Formula, Case, Method, Remark, Energy relative to the P-6m2 structure [meV/atom]
4H-CSi, started as P63mc (form 1), r2SCAN, doubtful: it includes the strain energy of another functional's geometry, -2095